The C-vacancy pair (C_O–Vac_O) in alpha-Al2O3 (net magnetization 1 μB (q = -1), 0 μB (q = -2), metastable geometry for q = -1) was studied in r2SCAN meta-GGA, where its ΔQ in the one-dimensional configuration coordinate diagram (-1/-2) equals 1.59 amu^½ Å and its largest atom displacement on changing charge state, -1/-2 equals 0.16 Å.
Within r2SCAN meta-GGA, N on C's site next to a vacancy of Si in 4H-SiC (space group P63mc) (on the hexagonal site of C and the quasi-cubic site of Si, net spin 2 μB at charge -1 and 1 μB at charge -2) is found to have a ΔQ in the one-dimensional configuration coordinate diagram (-1/-2) of 0.64 amu^½ Å and a largest atom displacement on changing charge state, -1/-2 of 0.05 Å.